Calculated properties

Task: estimate the DFT (PBEsol) result for a gallium dopant on a platinum site (Ga_Pt) (site 2 of 3) in tetragonal Sr2Pt4NiGe3 in P-4m2 (25% Ga doping).
Answer: density of states within about 0.4 eV of the Fermi level 0.668 states/eV per atom

Task: estimate the DFT (LDA) result for the (100) surface of tetragonal UAsTe in P4/nmm (d_slab = 10.2 Å).
Answer: net moment 0.60 μB per atom

Task: estimate the DFT (r2SCAN) result for rhombohedral Ba2AuP in R3m.
Answer: lattice constant a 4.632 Å and lattice constant c 23.82 Å

Q: What does MACE-MPA-0+D3(BJ) (machine-learned potential) give for the (010) surface of monoclinic Ag2CdSiS3Se in Cm (d_slab = 11.7 Å)?
A: The surface energy is 0.59 J/m².

Q: What does DFT (r2SCAN) give for the (100) surface of Y2Pd2Cu3 in C2/m (13.3 Å film)?
A: The mean distance to the nearest neighbour is 2.600 Å, the distance between the film's outermost nuclei is 11.44 Å and the shortest distance between two atoms is 2.448 Å.

Q: What does DFT (r2SCAN) give for monoclinic MgNb2C in Cm?
A: The volume is 16.0 Å³ per atom.

Task: estimate the DFT (r2SCAN) result for the (010) surface of CsHgBrI2 in P21/m (16.8 Å film).
Answer: surface energy 0.07 J/m²

Q: What does DFT (r2SCAN) give for tetragonal ZrNbNi2Ge4 in P4mm?
A: The lattice constant a is 3.710 Å, the lattice constant c is 9.003 Å, the density is 7.935 g/cm³, the mean distance to the nearest neighbour is 2.533 Å and the mean distance from Nb to its 12 nearest neighbours is 2.831 Å.

Task: estimate the DFT (PBEsol) result for a copper dopant on a tin site (Cu_Sn) in cubic MnCo2Sn in Fm-3m (on 1 of 8 sublattice sites).
Answer: lattice constant a 5.859 Å, mean distance from the doped site to its 8 nearest neighbours 2.479 Å and change in volume per atom -2.096 %

Q: What does DFT (PBEsol) give for a tin dopant on a platinum site (Sn_Pt) in cubic PtSbTe in P2_13 (on 1 of 8 sublattice sites)?
A: The density of states within about 0.4 eV of the Fermi level is 0.432 states/eV per atom.

Q: What does DFT (PBEsol) give for the (010) surface of monoclinic FeIr5 in Cm (d_slab = 4.1 Å)?
A: The work function is 5.05 eV.

Q: What does DFT (LDA) give for monoclinic NiSn6Bi in C2/m (remark: doubtful: it includes the strain energy of another functional's geometry)?
A: The energy of formation is 0.10 eV per atom.

Task: estimate the DFT (PBEsol) result for a gallium dopant on an indium site (Ga_In) in tetragonal Mn3Pd4In in I4/mmm (on 1 of 4 sublattice sites).
Answer: lattice constant a 3.996 Å, lattice constant c 14.60 Å, mean distance from the doped site to its 12 nearest neighbours 2.734 Å and change in volume per atom -1.209 %

Q: What does r2SCAN+SOC give for rhombohedral BaLa2Pt in R-3m?
A: The volume is 42.1 Å³ per atom.

Q: What does DFT (r2SCAN) give for cubic MgIn5O8 in F-43m?
A: The refractive index at 589 nm is 1.138, the extinction coefficient at 589 nm is 0.251, the refractive index at 193 nm is 1.869 and the extinction coefficient at 193 nm is 0.556.

Q: What does r2SCAN+SOC give for the (110) surface of Sc8RuCu2 in C2/m (4.5 Å film)?
A: The surface energy is 1.40 J/m².